Simulation summary

HfSTe, atomically thin sheet, +1% in-plane biaxial strain | HSE06 hybrid DFT | theoretical smallest direct gap: 1.113 eV
zinc-blende ZnSe (space group F-43m) | r2SCAN+D3(BJ) | theoretical smallest direct gap: 1.974 eV [measured: band gap 2.67 eV (300 K, direct)]